First-principles data

We ran DFT-HSE06 on NpSi<sub>3</sub> (space group P4/mmm, tetragonal) (under biaxial strain of +0.8% in the (001) plane) and found that its density of states within about 0.4 eV of the Fermi level is 0.428 states/eV per atom, its largest spin moment on one atom is 3.233 μB, its energy relative to the unstrained cell is 1.845 meV/atom and its mean in-plane stress, positive in tension is 1.891 GPa.
We ran DFT-r2SCAN on FeNi<sub>9</sub>Cu<sub>2</sub> (space group P4/mmm, tetragonal) and found that its density of states within about 0.4 eV of the Fermi level is 0.890 states/eV per atom, its spin polarisation near the Fermi level is -62.31 % and its largest spin moment on one atom is 3.082 μB.
When InGaAlSb<sub>3</sub> (space group Cm, monoclinic) is calculated with MVS, the density of states within about 0.4 eV of the Fermi level is 0.400 states/eV per atom.
We ran DFT-PBEsol on Co9Cu5 (space group Amm2) (+1.2% biaxial strain in the (001) plane) and found that its density of states within about 0.4 eV of the Fermi level is 0.976 states/eV per atom, its spin polarisation near the Fermi level is -62.46 %, its largest spin moment on one atom is 1.595 μB and its mean in-plane stress, positive in tension is 4.231 GPa.
We ran rSCAN on Ba<sub>3</sub>Sc<sub>2</sub>HfO<sub>9</sub> (space group P-3m1, trigonal) ((0001) biaxial strain, ε<sub>∥</sub> = +1%, ε<sub>⊥</sub> = 0) and found that its density of states within about 0.4 eV of the Fermi level is 0.809 states/eV per atom.
When La<sub>5</sub>Nb<sub>2</sub>O<sub>12</sub> (space group C2/m, monoclinic) (uniaxial strain ∥ [100]: +2.25%, transverse dimensions constant) is calculated with DFT-r2SCAN, the density of states within about 0.4 eV of the Fermi level is 0.107 states/eV per atom, the energy relative to the unstrained cell is 5.335 meV/atom and the uniaxial stress, positive in tension is 5.121 GPa.
When HfTaTeSSe2 (space group Pm) (+2.4% biaxial strain in the (001) plane) is calculated with DFT (LDA), the density of states within about 0.4 eV of the Fermi level is 0.502 states/eV per atom.
When CaMg2Hf9P3 (space group P-3m1) is calculated with DFT (LDA), the density of states within about 0.4 eV of the Fermi level is 0.701 states/eV per atom.
We ran HISS on Co6CdCu2Si3 (space group Cmmm) (remark: doubtful: a missing or small moment may come from starting with too little spin, or none) and found that its density of states within about 0.4 eV of the Fermi level is 0.253 states/eV per atom.
We ran DFT-PBEsol on Pd<sub>2</sub>In (space group Pnma, orthorhombic) and found that its density of states within about 0.4 eV of the Fermi level is 0.402 states/eV per atom.
When MnRuRhGa (space group R3m) (at 6 GPa) is calculated with DFT-PBEsol, the density of states within about 0.4 eV of the Fermi level is 0.614 states/eV per atom and the largest spin moment on one atom is 3.069 μB.
When Cu<sub>3</sub>AsS<sub>4</sub> (space group Pmm2, orthorhombic) is calculated with OFR2, the density of states within about 0.4 eV of the Fermi level is 0.498 states/eV per atom.